Q: What does PET-OMat-S (machine-learned potential) give for orthorhombic Sr2Pd3ZnAl2Ga2 (I212121)?
A: The VRH shear modulus G is 16.77 GPa, the VRH-averaged elastic modulus E is 46.59 GPa, the highest phonon frequency at q = 0 for the cell used in the calculation is 259.2 cm⁻¹, the alloy formation enthalpy from the P-4m2 parent compounds Sr2Pd3ZnGa4 and Sr2Pd3ZnAl4 is -0.080 meV per atom, the ν (Hill average) is 0.389 and the speed of sound (longitudinal, polycrystalline) is 3.905 km s⁻¹.

Q: What does DFT-PBEsol give for a (110) film of Ni3InAl2 (about 8 Å thick (on the ordered crystal's own axes))?
A: The work function is 4.68 eV.

Q: What does DFT (r2SCAN) give for the (100) surface of BaAu2GaAl (P4/nmm) (6.9 Å film)?
A: The work function is 3.28 eV.

Q: What does DFT (LDA) give for tetragonal Ti4CoBi2 (I4/mcm)?
A: The calculated band-gap energy is 0.00 eV.

Q: What does hybrid DFT (HSE06) give for Al incorporated on the Ga sublattice (Al(Ga)) in tetragonal FeNiGa2 (P4/mmm) (1 of 16 replaced)?
A: The DOS within ~0.4 eV of EF is 0.174 states/eV per atom.

Task: estimate the DFT (r2SCAN) result for a neutral Bi vacancy in FeBiO4 (I41md) (36-atom cell, from the pure elements) (remark: doubtful: two programs disagree under PBEsol).
Answer: ΔEf 5.76 eV

Task: estimate the hybrid DFT (HSE06) result for a neutral In-on-Sc antisite defect (In(Sc)) in trigonal Sc3FeIn3Ge2 (P31m) (calculated in a cell of 27 atoms).
Answer: DOS within ~0.4 eV of EF 0.214 states/eV per atom

Q: What does PET-MAD-S 1.6 (machine-learned potential) give for Hf substituting for Sc in Sc3RuAl3Sn2 (P-62m) (1 in 9)?
A: The substitutional energy is 0.66 eV.

Q: What does r2SCAN+rVV10 give for the (101) surface of YMn2Ga4 (I4/mmm) (8.0 Å film)?
A: The work function is 4.60 eV.

Task: estimate the optB88-vdW result for a (10-10)-oriented surface of hexagonal Nb2RuAl3 (P63/mmc) (slab thickness = 13.4 Å).
Answer: DOS within ~0.2 eV of EF 0.673 states/eV per atom

Q: What does MACE-MPA-0 (machine-learned potential) give for tetragonal Sc4RuCo (I422) (remark: without LO-TO splitting)?
A: The highest phonon wavenumber at q = 0 (without LO–TO splitting) is 200 cm⁻¹.

Q: What does TM give for a (101)-oriented surface of α-TeO2 (slab thickness = 12.2 Å) (remark: doubtful: it includes the strain energy of another functional's geometry)?
A: The E_surf is 0.43 J/m².